DFT results

According to r2SCAN+D3, UN (Fm-3m) has a U spin magnetic moment ms of 1.51 μB. Measurements on UN (Fm-3m) find an ordered moment of 0.75 μB (NaCl type, for U, 0 K, neutron diffraction).

According to rev-vdW-DF2, uranium diarsenide (UAs2) (P4/nmm) has a U spin magnetic moment ms of 1.48 μB. When UAs2 (P4/nmm) is measured, the ordered moment is 1.61 μB (for U, neutron diffraction).